First-principles data

crystal	space group	system	functional	remark	result
Y3Fe2Ge7	P2/m	substitutional antimony impurity at the germanium site (site 4 of 4), on 1 of 14 sublattice sites	r2SCAN+rVV10	-	substitutional energy 0.43 eV
Rb2VCl3F	Immm	(100) slab, 4.2 Å thick film	AM05	not the ground state	ionization potential 2.36 eV
BaPdN	P42/mmc	C substituting for N, 1 in 8	DFT-HSE06	-	N(E) within ~0.4 eV of E_F 0.342 states/eV per atom
Au2CuZn4	R-3m	-	DFT-HSE06	doubtful: it includes the strain energy of another functional's geometry	formation energy from the elements -0.18 eV atom⁻¹